Computed values

Nb3Rh7 (C2/m, #12)
functional: r²SCAN
G: 123 GPa
E-modulus: 319 GPa

LaIr2In2 (P4/nmm)
functional: r²SCAN
cell volume per atom: 22 A^3/atom

CdZn2O3 (Cc, #9), neutral oxygen vacancy
functional: r²SCAN
net magnetic moment of the vacancy supercell relative to the pristine supercell: 0.00 μB

Y3IrO (Cmcm, #63), carbon interstitial
functional: r²SCAN
lattice volume expansion due to a single carbon interstitial: 8.1 Å^3
Δμ_tot of the cell upon incorporation of a single C atom: 0.00 μB

baddeleyite-type niobium oxynitride (P2_1/c, #14)
functional: r²SCAN+rVV10
crystal density: 6.39 g/cm3
formation energy with respect to competing phases: -77 meV per atom
cohesive energy (E_coh): 6.86 eV per atom

MnSi17N24 (Pm, #6)
functional: r²SCAN
crystal density: 3.27 g/cm3
formation energy with respect to competing phases: 51 meV per atom
cohesive energy (E_coh): 5.89 eV per atom

(102) defect chalcopyrite cadmium gallium telluride surface
functional: r²SCAN+rVV10
electron affinity (semilocal DFT): 4.06 eV
ionization energy (IE) calculated with a semilocal XC functional: 5.50 eV

Ag13Ga5 (Pm, #6)
functional: r²SCAN+rVV10
crystal density: 9.77 g/cm3
formation energy with respect to competing phases: 1 meV per atom
cohesive energy (E_coh): 3.15 eV per atom
density of states at the Fermi level: 0.23 per eV per atom

CuInSnS4 (I-4)
functional: DD-r²SCANH with spin-orbit coupling
offset of the lowest direct gap above the band gap computed with DD-r²SCANH: 0.00 eV

Zn2Ta2VO8 (C2/c, #15)
functional: HSE06
theoretical min. direct gap: 2.14 eV
theoretical band gap including spin-orbit coupling: 2.08 eV

ordered Ga0.75Al0.25P (P-43m, #215), vanadium incorporated on the gallium sublattice
functional: the study of a defect in HSE06 (with r²SCAN's lattice and size correction)
acceptor transition level of the defect above the valence band maximum (HSE06): 1.72 eV
deepest defect level from the nearest band edge (HSE06): 0.58 eV

pyrochlore calcium pyroniobate
functional: r²SCAN
formation energy of the most stable exchange antisite pair: 0.75 eV

TbY2Ni (Pnma)
functional: r²SCAN
cell volume per atom: 27 A^3/atom

HfTeSe (P2_1/m, #11)
functional: r²SCAN+D4
heat of formation: -1.3 eV per atom

FeSi-type osmium monosilicide
functional: r²SCAN
crystal density: 13.46 g/cm3
formation energy with respect to competing phases: -2 meV per atom
cohesive energy (E_coh): 6.77 eV per atom
expt.: density 13.704 g/cm³ (X-ray)

Ni4CuZn3 (P4/mmm, #123)
functional: r²SCAN
cell volume per atom: 11 A^3/atom